First-principles data

When Bi2SSeTe (space group P2/m) is calculated with PBE+D3(BJ), the relative energy vs. the R3m ordering with 100% heteroatomic pairs is 2.454 meV atom⁻¹.